Formula	Case	Functional	Remark	Fermi contact coupling constant of ¹¹¹Cd [MHz]	¹¹¹Cd dipolar hyperfine constant A_dip (A∥ = A_iso + 2A_dip) [MHz]
GaN	Cd–Fe complex (Cd_Ga–Fe_Ga), charge 0, spin 2, about C1 symmetry, nucleus: Cd with 4 N at 2.16 to 2.24 Å, part of the defect, 3.2 Å from the atom with the most spin	r2SCAN on HSE06 geometries	the isotropic part lacks core polarization	-29.6	1.44
GaP	Cd–vacancy complex (Cd_Ga–V_P), charge +1, spin 1/2, about Cs symmetry, nucleus: Cd with 3 P at 2.49 Å, part of the defect, 3.96 Å from the atom with the most spin	r2SCAN on HSE06 geometries	this charge is never the stable one; the isotropic part lacks core polarization	-52.7	-26.1
cubic diamond (C)	substitutional Cd dopant, charge +1, spin 3/2, about Td symmetry, nucleus: Cd with 12 C at 1.92 to 2.58 Å, part of the defect, 1.92 Å from the atom with the most spin	r2SCAN on HSE06 geometries	the isotropic part lacks core polarization	442	0.00